Simulation summary

| Compound | Space group | Method | Result |
|---|---|---|---|
| La4AgAu3 | Pmm2 | r²SCAN | interband ε2 (3 eV) 6.1; interband ε2 (5 eV) 5.7 |
| LaZr2Si4 | Immm, No. 71 | r²SCAN | interband ε2 (3 eV) 12; interband ε2 (5 eV) 12 |
| CaPtSn2 | Cmcm, No. 63 | r²SCAN | interband ε2 (3 eV) 13; interband ε2 (5 eV) 6.6 |
| CaYRh2 | P4/mmm, No. 123 | r²SCAN | interband ε2 (0.5 eV) 28; interband ε2 (0.75 eV) 30; interband ε2 (1 eV) 33; interband ε2 (1.25 eV) 20; interband ε2 (1.5 eV) 13; interband ε2 (2 eV) 9.1 |
| CrCo2Os | Cmcm, No. 63 | r²SCAN | interband ε2 (3 eV) 27; interband ε2 (5 eV) 8.3 |
| Fe3Ga2 | R-3m, No. 166 | r²SCAN | interband ε2 (3 eV) 11; interband ε2 (5 eV) 7.9 |
| ScRhIr2B | P4/mmm, No. 123 | r²SCAN | interband ε2 (3 eV) 24; interband ε2 (5 eV) 12 |
| Ir2Cu3 | R-3m, No. 166 | r²SCAN | interband ε2 (3 eV) 13; interband ε2 (5 eV) 6.4 |